Simulation summary

Nb6TlTe3S5 (P-6) / r²SCAN+rVV10 / elastic shear modulus: 54 GPa / E: 136 GPa
Sc5SbTe4 (R-3m) / r²SCAN+rVV10 / elastic shear modulus: 40 GPa / E: 101 GPa
Sn3Fe2Mn (Cmmm) / r²SCAN / elastic shear modulus: 53 GPa / E: 126 GPa
NiHgF6 (R-3) / r²SCAN+U / elastic shear modulus: 14 GPa / E: 38 GPa
Hf4AgN3 (R-3m) / r²SCAN / elastic shear modulus: 110 GPa / E: 279 GPa
AgAl8 (I4/mmm) / r²SCAN / elastic shear modulus: 43 GPa / E: 111 GPa
AcMn2O6 (P-31m) / r²SCAN / elastic shear modulus: 51 GPa / E: 137 GPa
Cu2MgSnS4 (I-42m) / r²SCAN / elastic shear modulus: 26 GPa / E: 71 GPa